Pb substituting for Nb in NbS (P-3m1) (1 in 18) was studied in GFN1-xTB (tight binding) (remark: doubtful: it relaxed to a cell whose proportions differ from the given one's by over 8%), where its density of states within about 0.4 eV of the Fermi level equals 1.546 states/eV per atom.

Cd substituting for Zn (8-fold site) in Pd4Zn2SnGe (P4/mmm) (1 in 8) was studied in SOGGA, where its density of states within about 0.4 eV of the Fermi level equals 0.391 states/eV per atom.

Sc-site Ta (next to 6 S) in Sc$_3$GeS$_2$ (P$\bar{3}$m1, No. 164) (with 16.7% tantalum) was studied in OFR2, where its density of states within about 0.4 eV of the Fermi level equals 0.454 states/eV per atom.

Within DFT-PBEsol, a neutral interstitial Li atom in AmOCl (P4/nmm, No. 129) (periodic cell with 24 atoms) (remark: doubtful) is found to have a density of states within about 0.4 eV of the Fermi level of 1.314 states/eV per atom and a spin polarisation near the Fermi level of 100 %.

Within optB88-vdW, Sb substituting for Si (site 4 of 4) in NbW3Si8 (P4/mmm) (1 in 32) is found to have a density of states within about 0.4 eV of the Fermi level of 0.203 states/eV per atom.

Mn-site Cu (7-fold site) in Mn$_3$LaGe$_2$ (P6$_3$/mmc, No. 194) (with 16.7% copper) was studied in r2SCAN+rVV10, where its density of states within about 0.4 eV of the Fermi level equals 0.756 states/eV per atom, its spin polarisation near the Fermi level equals -42.50 %, its net spin moment of the cell equals 18.73 μB and its largest spin moment on one atom equals 4.149 μB.

Within BEEF-vdW, Al$_4$AuPdY$_2$ (Pm, No. 6) is found to have a density of states within about 0.4 eV of the Fermi level of 0.320 states/eV per atom.

Within r2SCAN+rVV10, Pt-site Ga (next to 8 Al and 2 Cu) in Al$_8$CuPt$_2$Ru (P422, No. 89) (1/8 substitution) (remark: doubtful: the cells may differ in a second way, such as a distortion that only some of them made, so their differences needn't come from the stated change) is found to have a density of states within about 0.4 eV of the Fermi level of 0.400 states/eV per atom.

orthorhombic TiLaO$_3$ (Pnma, No. 62) was studied in DFT-r2SCAN, where its density of states within about 0.4 eV of the Fermi level equals 0.477 states/eV per atom.

Within r2SCAN+SOC, Y4Pd3Cu (Pmm2) is found to have a density of states within about 0.4 eV of the Fermi level of 0.648 states/eV per atom.

Within DFT-HSE06, a neutral Sr vacancy in Zn$_9$CaSr$_2$ (C2/m, No. 12) (periodic cell with 36 atoms) is found to have a density of states within about 0.4 eV of the Fermi level of 0.399 states/eV per atom.

Within DFT-r2SCAN, a neutral Pt vacancy in CoPt2Al4 (R-3m) (28-atom cell) is found to have a density of states within about 0.4 eV of the Fermi level of 0.244 states/eV per atom.

Fe-site Pt in L12 Pd$_3$Fe (1/8 substitution) was studied in DFT-r2SCAN, where its density of states within about 0.4 eV of the Fermi level equals 0.750 states/eV per atom, its spin polarisation near the Fermi level equals -43.82 %, its net spin moment of the cell equals 31.43 μB and its largest spin moment on one atom equals 3.586 μB.

Neutral Au on the Mg site in BiAu$_2$Mg (P4/mmm, No. 123) (periodic cell with 32 atoms) was studied in DFT-PBEsol, where its density of states within about 0.4 eV of the Fermi level equals 0.353 states/eV per atom.

PdV$_2$ (Fd$\bar{3}$m, No. 227) was studied in LDA (VWN), where its density of states within about 0.4 eV of the Fermi level equals 0.980 states/eV per atom.

Pd$_4$PtLa (Cmmm, No. 65) was studied in AM05, where its density of states within about 0.4 eV of the Fermi level equals 0.737 states/eV per atom.

Within DFT-PBEsol, a neutral Cr vacancy (site 3 of 3) in Cr$_5$S$_8$ (C2/m, No. 12) (periodic cell with 26 atoms) (remark: not the ground state) is found to have a density of states within about 0.4 eV of the Fermi level of 0.520 states/eV per atom, a spin polarisation near the Fermi level of 38.33 %, a net spin moment of the cell of 18.54 μB and a largest spin moment on one atom of 2.344 μB.

Within DFT-HSE06, Ga$_4$ZnIr$_3$Ca$_2$ (P$\bar{4}$m2, No. 115) is found to have a density of states within about 0.4 eV of the Fermi level of 0.372 states/eV per atom.

Within DFT-PBEsol, Ni-site Zn in Ni$_3$Pt$_3$Mo (P6$_3$/m, No. 176) (1/12 substitution) is found to have a density of states within about 0.4 eV of the Fermi level of 0.963 states/eV per atom.

Within DFT-r2SCAN, vanadium-site Sr in L12 Pd$_3$V (1/8 substitution) is found to have a density of states within about 0.4 eV of the Fermi level of 0.848 states/eV per atom, a spin polarisation near the Fermi level of 51.60 %, a net spin moment of the cell of 9.953 μB and a largest spin moment on one atom of 1.752 μB.

Si-site Ga in ScSi (Pnma, No. 62) (1/16 substitution) was studied in HSE12, where its density of states within about 0.4 eV of the Fermi level equals 0.328 states/eV per atom.

Neutral Pt on the Zn site in Zn$_4$Pt$_2$La (P4$_2$/mnm, No. 136) (periodic cell with 28 atoms) was studied in DFT-HSE06, where its density of states within about 0.4 eV of the Fermi level equals 0.323 states/eV per atom.

Within DFT-PBEsol, Sn-site C (site 1 of 2) in Si$_2$GeSn (R3m, No. 160) (1/8 substitution) is found to have a density of states within about 0.4 eV of the Fermi level of 0.112 states/eV per atom.

Within DFT-HSE06, a neutral vacant tantalum site in tetragonal Ba1 Ca1 O6 Ta2 (P4/mmm, no. 123) (40-atom cell) is found to have a density of states within about 0.4 eV of the Fermi level of 0.107 states/eV per atom.

Within DFT-HSE06, NiCo$_3$O$_8$ (R$\bar{3}$m, No. 166) is found to have a density of states within about 0.4 eV of the Fermi level of 0.000 states/eV per atom and a largest spin moment on one atom of 1.067 μB.

Ba-site Sr in AuBa$_2$Sb (P4/mmm, No. 123) (1/16 substitution) was studied in DFT-HSE06, where its density of states within about 0.4 eV of the Fermi level equals 0.271 states/eV per atom.

A neutral Nb vacancy (site 4 of 6) in RhWNb$_{14}$ (Cmmm, No. 65) (periodic cell with 32 atoms) was studied in BEEF-vdW, where its density of states within about 0.4 eV of the Fermi level equals 1.158 states/eV per atom.

Within r2SCAN+D3(BJ), a neutral interstitial H atom in Ti$_4$La$_3$O$_{12}$ (Amm2, No. 38) (periodic cell with 38 atoms) is found to have a density of states within about 0.4 eV of the Fermi level of 0.298 states/eV per atom.

Within r2SCAN+SOC, Sc$_2$AsSb (P6$_3$/mmc, No. 194) (remark: doubtful) is found to have a density of states within about 0.4 eV of the Fermi level of 0.202 states/eV per atom.

Within DFT-HSE06, Ba-site Cs in BaSi$_2$ (P6/mmm, No. 191) (with 12.5% cesium) is found to have a density of states within about 0.4 eV of the Fermi level of 0.420 states/eV per atom.

Cu$_2$Ca$_2$Sr (P4/mbm, No. 127) was studied in DFT-r2SCAN, where its density of states within about 0.4 eV of the Fermi level equals 0.678 states/eV per atom.

Pt-site Bi in PtBaK$_2$O$_4$ (I$\bar{4}$m2, No. 119) (1/4 substitution) was studied in DFT-PBEsol, where its density of states within about 0.4 eV of the Fermi level equals 0.806 states/eV per atom.